Calculated properties

Calculations on the etch step (*Ge)(*Si)GeCl2 + Cl(g) → (*Ge)GeCl3 + *Si• (Cl• breaking the Ge-Si back bond, from the Ge side; once the site has reacted with 1 Cl2) on Si$_{0.5}$Ge$_{0.5}$(100)-(2×1), with one Cl on each dimer atom (at a site where one Ge atom starts bonded to Cl at 2.18, Cl at 2.27, Si at 2.44, Ge at 2.53 Å, 1.22 nm² cell) with r2SCAN+rVV10 (remark: not checked against measurements; includes the strain of a crowded layer; one random arrangement of the alloy; the path was followed in a higher electronic state; without the halogen atom's spin-orbit coupling) yield an energy of reaction, separated reactants to product of -2.24 eV. Calculations on Si on Al's site next to a vacancy of Al in alpha-Al2O3 in R-3c (charge 0, C3 symmetry, atom: the defect's Si, with 6 O as neighbours) with DFT (r2SCAN) yield an on-site IFC along the stiffest principal axis (rest of the lattice fixed) of 28.9 eV/Å², an on-site force constant along the intermediate principal axis (all other atoms fixed) of 28.2 eV/Å² and an on-site force constant along the softest direction (all other atoms fixed) of 22.5 eV/Å². With optB86b-vdW on r2SCAN geometries, we obtain for Au$_{\mathrm{W}}$ in tungsten carbide WC in P$\bar{6}$m2, no. 187 (remark: not checked against measurements) a defect formation energy of dissolved Au, chemical potentials fixed by bulk Au and bulk W of 5.47 eV. With hybrid DFT (HSE06), we obtain for an extra O atom at the dangling bond of a C atom bound to three Si atoms near the interface of SiO$_2$ on the (0001) and (000-1) faces of 4H-SiC (depth 1.0 Å in the 4H-SiC, SiO$_2$ on C-face (000$\bar{1}$), interface 2) (remark: one site in one model; the site was built around H, so may be tight; a lower structure may be missing; not checked against measurements) an energy released on binding a free O atom, with the defect in charge state +1 both before and after of 4.44 eV, an energy released on binding a free O atom, with the defect in charge state 0 both before and after of 3.65 eV, a BE vs. free O atom (E$_F$ at 4H-SiC VB edge, positive = bound) of 4.25 eV and an oxygen binding energy referenced to the isolated atom (Fermi energy at the center of the 4H-SiC bandgap, positive if favorable) of 3.65 eV. Calculations on the aqueous-phase hydrolysis of the Si-O linkage by water in the SiH(GeH$_3$)$_2$-OH cluster representing SiGe (model with 3 extra explicit waters, reacting associatively in pure water) with ωB97M-V/SMD//B3LYP-D4 (remark: this method missed its lab check) yield an in vacuo electronic energy contribution to the free energy of activation at 25 °C of 68.7 kJ/mol, a continuum solvation contribution to the Gibbs energy of activation at 25 °C of -30.9 kJ/mol, a ZPE contribution to ΔG‡ at 25 °C of 5.8 kJ/mol, a thermal enthalpy correction to ΔG‡ (excluding ZPE) at 25 °C of -1.5 kJ/mol and an activation entropy term −TΔS‡ at 25 °C of 47.9 kJ/mol. Calculations on the molybdenum silicide Mo$_3$Si in Pm$\bar{3}$n, no. 223 (Cr$_3$Si-type, (001)[110] shear, other stress components relaxed) with DFT (r2SCAN) yield a stiffness of the softest long-wavelength acoustic mode at a shear strain of 24.5% of 31.5 GPa. Calculations on the Li$_{\mathrm{Al}}$–Hf$_{\mathrm{Al}}$ center in wurtzite AlN (charge 0, spin 1/2, about C1 symmetry, nucleus: N with 3 Al at 1.89 to 1.91 Å and 1 Li at 2.26 Å, with the most spin) with hybrid DFT (HSE06) yield a ¹⁴N isotropic hyperfine coupling constant of 21.4 MHz, a ¹⁴N anisotropic hyperfine constant b (A∥ = a + 2b) of 36.1 MHz, a ¹⁴N quadrupole coupling constant e²qQ/h of 5.69 MHz, an EFG asymmetry (V$_{xx}$ − V$_{yy}$)/V$_{zz}$ of 0.01, a net unpaired spin inside the atomic Voronoi polyhedron of 0.777 electrons and a site-projected net spin of s character (PAW sphere) of 0.018 electrons. Calculations on In2O3 (Ia-3) with P on 6.25% of the In sites (1.9×10²¹ cm⁻³) (periodic array of neutral dopants, site beside 6 O, at the undoped r2SCAN lattice, site symmetry 2) with DFT (r2SCAN) (remark: not checked against measurements; the host is distorted throughout the cell) yield a dopant lattice expansion coefficient β = (Δa/a)/N of 1.89 Å³ and a calculated band gap change due to dopant-induced lattice strain alone of -0.061 eV. Calculations on the Sn$_{\mathrm{Ge}}$–N$_{\mathrm{Ge}}$ center in α-Ge (trigonal C_3v center with net charge +1, cell parameters taken from experiment) with RPBE yield a ⟨d(N–Ge)⟩ (defect N, 3 neighbors, 64-site cell, 1 k-point) of 2.107 Å. Calculations on an interstitial Ir atom in organosilicate glass (SiCOH) with CH3:Si = 1:1 (q = 0, average of the lowest-energy sites of the cells) with DFT (r2SCAN) (remark: this method missed its lab check; the glass is a bond-switching model) yield a shortest interatomic distance from Ir of 1.68 Å. With hybrid DFT (HSE06), we obtain for C_Si–H near the SiO$_2$-on-Si(001) interface, model 3 (in the silicon, 3.6 Å away from interface 1) (remark: one site in one model) a total spin magnetic moment (q = +1) of 0.00 μB. Calculations on N$_2$ adsorbed on CH$_3$-terminated Si(111), with one CH$_3$ on each top Si atom (coverage 0.87 × 10¹⁴ cm⁻², molecular state) with rev-vdW-DF2//r2SCAN+rVV10 (remark: not checked against measurements) yield an adsorption energy, defined as E(adsorbate/surface) − E(surface) − E(free adsorbate) of -0.07 eV. With ωB97M-V//r2SCAN+rVV10, we obtain for MoF6 adsorbed on amorphous HfO2 with 6.7 F per nm² (coverage 0.84 per nm², intact) (remark: not checked against measurements; one small patch, and a learned potential made the glass; the surface is metastable, as it has a lower form; a bond of the surface opens) an adsorption energy, defined as E(adsorbate/surface) − E(surface) − E(free adsorbate) of -1.72 eV. Calculations on the Si–N scission reaction between F⁻ and a water-solvated silicon nitride cluster (SiF$_3$-N(SiH$_3$)$_2$) (microsolvated with 1 extra H2O, 1 mol·L⁻¹ etchant, associative (via adduct)) with DLPNO-CCSD(T)/CBS//B3LYP-D4 plus ωB97M-V/SMD solvation (remark: this method missed its lab check; the change with temperature is unreliable; with so few waters the barrier may be far off; ωB97M-V's Si-N barriers are far below those from measured etch rates) yield a log10 of the pseudo-first-order Eyring rate constant per bond in s⁻¹ at 80 °C and 1 mol/L etchant of 0.5. Calculations on a symmetric Σ7 (321)[$\bar{1}$11] tilt grain boundary in NiAl (CsCl structure) decorated with Mn on Ni sites (number of solute atoms per unit GB area = 1.09 nm⁻²) with DFT-PBEsol yield a moment on the Mn solute atom of 2.93 μB. Calculations on an O atom (neighbours Ga at 1.91 Å (which has 5 O), In at 2.07 Å (5 O), In at 2.15 Å (6 O)) in amorphous InGaZnO_x (In/Ga/Zn molar ratio 3/1/1) (quenched sample no. 5, free of defects, convolved with a 1 eV broadening function, energies calibrated on the observed peak of ZnO) with r2SCAN with a full core hole (remark: such values missed their lab check; a learned potential made the glass) yield a photon energy of the 5th of 5 absorption maxima at the oxygen K edge of 543.1 eV. Calculations on the product complex of the gas-phase ligand exchange Hf(N(CH3)2)4 + SiH2Cl2 → Hf(N(CH3)2)3Cl + SiH2ClN(CH3)2 (total electron spin 0) with PBE0-D3(BJ)//ωB97X-D3(BJ) (remark: not checked against measurements) yield an enthalpy relative to the separated reactants at 298 K of -135.8 kJ/mol. Calculations on interstitial C at the Σ5 (310)[001] symmetric tilt grain boundary in θ-CuAl2 (2.2 solute atoms per nm²) with r2SCAN + Landauer transport (remark: this method missed its lab check on pure metals' clean boundaries; may include another fault beside the boundary; may not be converged) yield a solute-induced increase in specific grain boundary resistance of 0.388 fΩ m², an ASR (area-specific resistance) of 0.890 fΩ m², a mean electron reflection probability of 45.1 % and a G/A (Landauer) of 0.5068 ×10¹⁵ S/m². With ωB97X-D3(BJ), we obtain for the reactant complex of the gas-phase abstraction Ru(cod)(CO)3 + Cl → Ru(cyclo[CH2CH2CHCHCH2CHCHCH])(CO)3 + HCl (doublet; cod: 1,5-cyclooctadiene) an entropy relative to the separated reactants at 298 K and 1 bar of -99.6 J/(mol K), a Ru–Cl distance for the extra bond between the two reactants of 2.41 Å, a Mayer bond order of the additional Ru–Cl bond between the two reactants of 0.80, a net charge of the first reactant fragment from Hirshfeld population analysis of 0.36 e and a total spin population on the atoms of the first reactant of 0.98. With r2SCAN + one-dimensional multiphonon theory with HSE06 coupling, we obtain for the H$_{\mathrm{i}}$–Al$_{\mathrm{Zr}}$ center in ordered Hf$_{0.5}$Zr$_{0.5}$O$_2$ in Pc, no. 7 (total magnetization (μB): 1 for q = -1, 0 for q = -2, metastable minimum for q = -1) (remark: one charge is never the lowest (negative U); from an extrapolated curve; such values missed their lab check badly, and real capture can be far faster) a direct MPE electron capture cross section at room temperature (initial charge -1) of 1.5e-16 cm². With DFT-PBEsol, we obtain for the band of the Si-O stretch of OH bonded to Si (mixed with the motion of the slab's own bonds; the higher in wavenumber of 2 such; 2 modes per cell) at the reacting site after the step O-SiMe3* + AlMe3 → O-AlMe2* + SiMe4 (earlier: SiMe3(NMe2) binds at O-H and loses NMe2 as HNMe2) on α-cristobalite SiO$_2$(101) surface with 4.9 single silanol groups per nm² (1.6 nm² surface cell) (remark: the product may have lower forms) a ⟨d⟩ of the stretching bonds of 1.627 Å. Calculations on an O atom (bonded to 3 Ga; 2.75 Å from the defect) at interstitial H (charge -1; as H on metal; nearest metals Ga at 1.5 Å, Ga at 2.5 Å, Ga at 2.8 Å, Ga at 3.0 Å and Ga at 3.1 Å) in Ga-Zn-O in the amorphous phase (Ga:Zn at. ratio 2:1) with DFT (r2SCAN) (remark: such values missed their lab check; a learned potential made the glass; usually not the lowest form at this charge) yield a ¹⁷O quadrupolar coupling constant C_Q of 4.83 MHz and an electric-field-gradient (EFG) asymmetry η of 0.11. With RPBE//rev-vdW-DF2, we obtain for the reaction MoO2(acac)2* → MoO(acac)2* + O* on Mo(110) precovered with 1.1 acac per nm² (1.75 nm² cell, acac: acetylacetonate) (remark: the saddle has no imaginary mode on a rigid slab; the search may have missed a lower arrangement of the layer; the clean surface's value is doubtful) a ΔΔE_TS (covered − clean, each vs. gas phase) of 0.41 eV. With optB88-vdW//rev-vdW-DF2, we obtain for the reaction HfCp2Cl2(g) + SiH3CH3(g) → HfSi(s) + 15/7 CpH(g) + 2/7 CH4(g) + 2 HCl(g) (remark: this method missed its lab check, putting depositions too far uphill) a ZPE-uncorrected reaction energy (electronic energies only) of 4.42 eV, a ΔG at 200 °C with each gas at 1 bar of 2.73 eV, a ΔG at 300 °C with each gas at 1 bar of 2.40 eV and a ΔG at 400 °C with each gas at 1 bar of 2.07 eV. Calculations on a C atom (in a molecule with no bond to the surface; bonded to 2 H, N and C; one of 8 alike) of intact adsorbed Hf(NEt2)4 on β-Si3N4(0001) with 6.0 NH2 and 6.0 NH per nm² (coverage 0.67 per nm²) with PBEsol ΔSCF on r2SCAN+rVV10 geometries (remark: not checked against measurements) yield a core-level C 1s binding-energy shift (relative to C bonded to 2 H, N and C in gaseous Hf(NEt2)4, a mean over 8 such atoms) of -1.00 eV. Calculations on Ru(cymene)(chd) adsorbed on Ru(10-15) precovered with 5.9 O per nm² (1.69 nm² cell, chd: 1,3-cyclohexadiene, cymene: p-cymene) with optB88-vdW//rev-vdW-DF2 (remark: the same calculation in rev-vdW-DF2 missed its lab check on clean surfaces; the layer rearranges into a higher form than its reference, and a lower one may exist; an adsorbate's ring lies on the surface, and has nearly left its metal; an adsorbed state may be short-lived; it may split as it lands; the search may have missed a lower arrangement of the layer) yield an energy of adsorption (negative = exothermic) of -3.22 eV and a ΔE$_{ads}$ relative to the clean surface (positive = weaker adsorption) of 2.28 eV. Calculations on the reaction Rh(CH2CHCH2)3* → Rh(CH2CHCH2)2(CH2CHCH)* + H* on Rh(211) precovered with 7.9 NH per nm² (1.78 nm² cell) with optB88-vdW//rev-vdW-DF2 (remark: the same calculation in rev-vdW-DF2 missed its lab check on clean surfaces' barriers; the layer rearranges into a higher form than its reference, and a lower one may exist; the barrier may be too low, as DFT didn't follow the whole path) yield an apparent activation energy relative to the gas-phase reactant of -0.58 eV. Calculations on the Si–Ge bond oxidation reaction between SiH$_3$-GeH$_3$ (cluster representation of SiGe) and the aqueous H$_2$O$_2$/NH$_3$ system (microsolvated with 3 more H2O, 1 mol/L etchant, pre-formed etchant complex, alternative route, oxidation in several steps) with LC-ωPBE-D3(BJ)/SMD//B3LYP-D4 (remark: this method missed its lab check; the vibrations don't confirm a saddle; ωB97M-V's barriers for Ge and SiGe are far above those from measured etch rates) yield a Gibbs free energy barrier at 25 °C (largest rise from the reactants or any preceding minimum) of 130.4 kJ/mol. Calculations on the reaction Mo(N(CH3)2)4(NH3)* → Mo(N(CH3)2)3(NH3)* + N(CH3)2* on Mo/N-terminated β-Mo2N(001) with harmonic transition-state theory on optB88-vdW//rev-vdW-DF2 (remark: the same calculation in rev-vdW-DF2 missed its lab check on barriers; only an estimate, as no saddle converged) yield a log10(k$_f$/s⁻¹) at 200 °C of 11.5, a log10(k$_f$/s⁻¹) at 300 °C of 11.7, a log10(k$_f$/s⁻¹) at 400 °C of 11.9 and a log10 of the reverse rate constant in s⁻¹ at 300 °C, per site at unit coverages of -1.1. Calculations on the Zr$_{\mathrm{Sc}}$–Al$_{\mathrm{Sc}}$ center in cubic Sc$_2$O$_3$ (ground-state configuration in each charge state) with DD-r2SCAN (remark: not checked against measurements) yield an algebraically smallest eigenvalue of P$_{ij}$, the elastic dipole tensor, in the -1 charge state with E$_F$ at the valence-band edge (positive if the crystal expands) of -5.4 eV, a middle eigenvalue of the elastic dipole tensor, charge state -1, E$_F$ at the valence band maximum (positive for lattice expansion) of -3.0 eV and a largest principal value of the elastic dipole tensor in charge state -1 with the Fermi level at the VBM (positive for lattice expansion) of -0.9 eV. Calculations on Zr(CH3)2Cp2 adsorbed on Al-terminated D023-ZrAl3(110) with rev-vdW-DF2 (remark: this method missed its lab check on binding energies) yield a harmonic ΔG$_{ads}$ at 200 °C, 10 Pa of 0.68 eV, a harmonic ΔG$_{ads}$ at 300 °C, 10 Pa of 0.97 eV and a harmonic ΔG$_{ads}$ at 400 °C, 10 Pa of 1.25 eV. Calculations on the elementary step cyclo[C(CH$_2$CH$_3$)(SiCl$_2$)CHCHCHCH]* → C5H4Et* + SiCl$_2$* on the CoSi$_2$(110) surface terminated by both cobalt and silicon with r2SCAN+rVV10//rev-vdW-DF2 (remark: not checked against measurements) yield a surface reaction energy ΔE, each adsorbate in its own cell of 0.12 eV.